Crystal, Functional, Remark, Workfunction of the detached gate metal [eV], W_sep (unrelaxed) [J/m^2]
amorphous alumina–FeSr interface, r²SCAN, a learned potential made the glass, 2.57, 2.02
amorphous zirconia–GaPt interface, r²SCAN, a learned potential made the glass, 4.47, 1.31
amorphous zirconia–AgV interface, r²SCAN, a learned potential made the glass, 3.95, 1.14
amorphous zirconia–LaV interface, r²SCAN, a learned potential made the glass, 2.79, 4.01